Simulation summary

Task: estimate the r²SCAN+rVV10 result for NpRb2Cl8 [P-1, #2].
Answer: energy above hull 29 meV/atom, cohesive energy 3.47 eV/atom, density 3.35 g/cm³ and formation energy with spin-orbit coupling -1.918 eV/atom

Q: What does r²SCAN give for Zn2PtSr [Pnma, #62]?
A: The interband ε2 (0.5 eV) is 53, the interband ε2 (0.75 eV) is 36, the interband ε2 (1 eV) is 25, the interband ε2 (1.25 eV) is 27, the interband ε2 (1.5 eV) is 22 and the interband ε2 (2 eV) is 16.

Q: What does r²SCAN give for TaMnRhPt [Pmmm]?
A: The net moment is 0.72 μB per atom.

Task: estimate the r²SCAN+rVV10 result for GaNb4Te6Se2 [Imm2].
Answer: energy of formation -0.67 eV per atom